With r2SCAN+rVV10, we obtain for the reaction GaCl3 → GaCl2* + Cl* on amorphous HfO2 with 6.7 OH per nm² (1.19 nm² cell) (remark: one patch of a glass that a learned potential made) a qB(reacting Hf, TS) from Bader charge analysis of 2.69 e, a qB(reacting O, TS) from Bader charge analysis of -1.31 e, a qB(reacting Ga, TS) from Bader charge analysis of 1.77 e and a qB(reacting Cl, TS) from Bader charge analysis of -0.63 e.

Calculations on the reaction HfCl4 → HfCl3* + Cl* at a full inhibitor layer of benzenethiol (bound by PhSH → C6H5S* + ½ H2; 1.9 per nm²), less one molecule per cell, on bare Ru(0001) (1.57 nm² cell) with r2SCAN+rVV10 yield a qB(reacting Hf, TS) from Bader charge analysis of 2.00 e and a qB(reacting Cl, TS) from Bader charge analysis of -0.58 e.

Calculations on the reaction N-H* + Hf(NMe2)4 → N-Hf(NMe2)3* + HNMe2 (Hf(NMe2)4 = tetrakis(dimethylamido)hafnium) at a full inhibitor layer of pinacolborane (bound by HBpin + H* → BC6H12O2* + H2; 1.7 per nm²), less one molecule per cell, on amorphous Si3N4 with 4.3 NH2 and 4.3 NH per 100 Å² of surface (1.16 nm² supercell) with r2SCAN+rVV10 (remark: one patch of a glass that a learned potential made; the slab has a lower form) yield a qB(reacting Hf, TS) from Bader charge analysis of 2.49 e.

Calculations on the reaction HfCl4 → HfCl3* + Cl* at a full inhibitor layer of 1-octanethiol (bound by OctSH → C8H17S* + ½ H2; 6.1 per nm²) on bare tungsten(110) (1.48 nm² supercell) with r2SCAN+rVV10 (remark: an unconfirmed saddle) yield a qB(reacting Hf, TS) from Bader charge analysis of 1.95 e and a qB(reacting Cl, TS) from Bader charge analysis of -0.63 e.

Calculations on the reaction HfCp2Cl2 → Hf(C5H5)2Cl* + Cl* (HfCp2Cl2 = dichlorobis(cyclopentadienyl)hafnium) on bare Co(0001) (0.84 nm² cell) with r2SCAN+rVV10 (remark: crowded by its periodic images) yield a qB(reacting Hf, TS) from Bader charge analysis of 1.96 e and a qB(reacting Cl, TS) from Bader charge analysis of -0.66 e.